Formula, Symmetry, Case, Method, Electronic density of states near the Fermi level (within about 0.4 eV) [states/eV per atom]
La2AuGe, P21/m, "V_Ge⁰, 32-atom cell", DFT-PBEsol, 1.018